Computed values

Compound  Space group  System  Method  G₀W₀ CBO vs. GaN [eV]  G₀W₀ VBO for holes coming from GaN [eV]  G0W0 barrier min(Φ_e, Φ_h) for injection from GaN [eV]
orthorhombic ZnGeN₂  Pna2₁  (010)-oriented surface, against: GaN  band alignment in G0W0 (on r2SCAN's bands)  -0.42  0.37  -0.42